Calculated properties

[MACE-MPA-0+D3(BJ) (machine-learned potential)] Ba2CaTi3O9 in P4/mmm: ΔHf = -3.3 eV/atom
[GGA-PBE] Dy3Ni7Ge4 in Pnnm: ΔHf = -0.6 eV/atom
[GGA-PBE] zincblende NaCl: ΔHf = -1.8 eV/atom; vs observed: NaCl (phase not stated): formation enthalpy = -411.15 kJ/mol (from reaction enthalpies via Hess's law)
[r2SCAN meta-GGA] SrCaHf2O6 in Fm-3m (remark: doubtful): ΔHf = -3.5 eV/atom
[PET-OMat-S (machine-learned potential)] PdNiGeSi in P21/m: ΔHf = -0.4 eV/atom
[PET-OMat-S (machine-learned potential)] GaAl2N3 in P-3m1: ΔHf = -0.9 eV/atom
[GGA-PBEsol] Na2Li2AsBr in R3m: ΔHf = -0.8 eV/atom
[GGA-PBEsol] B3Al5N8 in Pm: ΔHf = -1.1 eV/atom
[GGA-PBE] Na5YSe2S2 in P2_1 (remark: doubtful: it includes the strain energy of another functional's geometry): ΔHf = -1.3 eV/atom
[RPBE] TaVC in P-3m1 (remark: doubtful: it includes the strain energy of another functional's geometry): ΔHf = -0.5 eV/atom
[GGA-PBEsol] Sb2TaNbS8, sheet: ΔHf = -0.6 eV/atom
[PET-OMat-S (machine-learned potential)] Li3NiC4 in Immm: ΔHf = 0.1 eV/atom
[DFT-LDA] 4H-SiC in P6_3mc, started as P63mc (remark: doubtful: it includes the strain energy of another functional's geometry): ΔHf = -0.2 eV/atom; vs observed: formation enthalpy = -66.6 kJ/mol (4H)
[PBE+D3(BJ)] ZnGeN2 in P-6m2: ΔHf = 0.7 eV/atom
[GGA-PBE] Ge2BiAsTe5 in P3m1, P3m1 order with 30% unlike pairs (remark: doubtful: it includes the strain energy of another functional's geometry): ΔHf = -0.1 eV/atom
[GGA-PBEsol] Hf6ZrTaN8 in Fmm2: ΔHf = -1.9 eV/atom